When the reaction CH3CH(CH3)OH* → CH3CH(CH2)OH* + H* on Ru(0001) precovered with 1.3 hfac per nm² (1.59 nm² cell, hfac: hexafluoroacetylacetonate) is calculated with optB88-vdW//rev-vdW-DF2 (remark: the same calculation in rev-vdW-DF2 missed its lab check on clean surfaces' barriers; the clean surface's cell may differ in width), the TS energy shift, covered minus clean surface, gas-referenced is -0.61 eV. We ran optB88-vdW//rev-vdW-DF2 on the reaction Ir(C2H4)2(acac)* → Ir(C2H4)2* + acac* on Ir(111) precovered with 6.2 CH3 per nm² (1.61 nm² cell, acac: acetylacetonate) (remark: the same calculation in rev-vdW-DF2 missed its lab check on clean surfaces' barriers; it binds differently on the clean surface) and found that its TS energy shift, covered minus clean surface, gas-referenced is 2.82 eV. We ran optB88-vdW//rev-vdW-DF2 on the reaction MoO2(acac)2* + O* → MoO2(CH3C(O)CC(CH3)O)(acac)* + OH* on Mo(110) precovered with 9.1 O per nm² (1.75 nm² cell, acac: acetylacetonate) (remark: the same calculation in rev-vdW-DF2 missed its lab check on clean surfaces' barriers; the clean surface's cell may differ in width) and found that its TS energy shift, covered minus clean surface, gas-referenced is 1.91 eV.